{"formula": "amorphous InGaZnO_x (In/Ga/Zn molar ratio 1/3/6)", "case": "O vacancy (charge +1; the missing O was bonded to 1 Ga and 3 Zn; nearest metals Ga at 1.8 Å, Zn at 1.9 Å, Zn at 2.1 Å, Zn at 2.6 Å and Ga at 3.1 Å)", "xc": "DFT-HSE06", "remark": "not checked against measurements; a learned potential made the glass", "energy above the average of the two neighbouring charge states (positive values indicate a form that is never stable) [eV]": 0.75}
{"formula": "amorphous Ga-Zn oxide (Ga:Zn = 1:5)", "case": "O vacancy holding one H (charge 0; as H on metal; the missing O was bonded to 1 Ga and 2 Zn; nearest metals Ga at 1.6 Å, Zn at 2.1 Å, Zn at 2.9 Å, Zn at 3.1 Å and Zn at 3.5 Å)", "xc": "DFT-HSE06", "remark": "not checked against measurements; a learned potential made the glass", "energy above the average of the two neighbouring charge states (positive values indicate a form that is never stable) [eV]": 0.76}